{"formula": "Cu2TlSe2", "sg": "I4/mmm", "xc": "r²SCAN", "ω_max(Γ) without LO-TO splitting [cm-1]": 193, "minimum optical vibrational frequency [cm-1]": 33, "Tl vibrational wavenumber (in phase with its own images) [cm-1]": 30}